With r²SCAN, we obtain for Si: the Si(001) surface with 1 Ge, 1 O, 1 Si and 3 H added, structure 0f98ff an energy from the start of -0.40 eV.